Simulation summary

gaseous V(OMe)2⁻, triplet, anion of: dimethoxovanadium by r2SCAN-D4//ωB97X-D3(BJ) (remark: the singlet is spin-contaminated, so the true gap is probably about twice this) -> E(singlet) − E(triplet) 0.22 eV
gaseous WOI⁻, triplet, anion of: iodooxotungsten by ωB97M-V//ωB97X-D3(BJ) (remark: the singlet is spin-contaminated, so the true gap is probably about twice this; a ground state's spin is unsure) -> E(singlet) − E(triplet) 0.36 eV
gaseous ReOCl2⁺, triplet, cation of: dichlorooxorhenium by r2SCAN-D4//ωB97X-D3(BJ) (remark: the singlet is spin-contaminated, so the true gap may differ much; a ground state's spin is unsure) -> E(singlet) − E(triplet) 0.02 eV
gaseous Re(O)Me, name: methyloxorhenium by r2SCAN-D4//ωB97X-D3(BJ) (remark: the singlet is spin-contaminated, so the true gap is probably about twice this) -> E(singlet) − E(triplet) 0.16 eV
gaseous PtI⁺, triplet, cation of: platinum monoiodide by B2GP-PLYP-D3(BJ)//ωB97X-D3(BJ) (remark: the singlet is spin-contaminated, so the true gap is probably about twice this; the ion may have a lower form) -> E(singlet) − E(triplet) 0.10 eV
gaseous IrCl4⁻, triplet, anion of: iridium tetrachloride by PBE0-D3(BJ)//ωB97X-D3(BJ) (remark: the singlet is spin-contaminated, so the true gap is probably about twice this) -> E(singlet) − E(triplet) 0.27 eV
gaseous MoCp(NH2)2⁻, triplet, anion of: diamido(cyclopentadienyl)molybdenum by PBE0-D3(BJ)//ωB97X-D3(BJ) (remark: the singlet is spin-contaminated, so the true gap may differ much; a ground state's spin is unsure) -> E(singlet) − E(triplet) 0.04 eV
gaseous TaO⁻, triplet, anion of: tantalum monoxide by ωB97M-V//ωB97X-D3(BJ) (remark: the singlet is spin-contaminated, so the true gap is probably about twice this) -> E(singlet) − E(triplet) 0.33 eV
gaseous SnBr⁻, triplet, anion of: tin monobromide by B2GP-PLYP-D3(BJ)//ωB97X-D3(BJ) (remark: the singlet is spin-contaminated, so the true gap is probably about twice this) -> E(singlet) − E(triplet) 0.24 eV
gaseous RuF2(CO), name: carbonyldifluororuthenium by PBE0-D3(BJ)//ωB97X-D3(BJ) (remark: the singlet is spin-contaminated, so the true gap may differ much) -> E(singlet) − E(triplet) 0.25 eV
gaseous NbI4⁻, triplet, anion of: niobium tetraiodide by r2SCAN-D4//ωB97X-D3(BJ) (remark: the singlet is spin-contaminated, so the true gap is probably about twice this) -> E(singlet) − E(triplet) 0.42 eV
gaseous IrCl(NH2)⁺, triplet, cation of: amidochloroiridium by r2SCAN-D4//ωB97X-D3(BJ) (remark: the singlet is spin-contaminated, so the true gap is probably about twice this) -> E(singlet) − E(triplet) 0.23 eV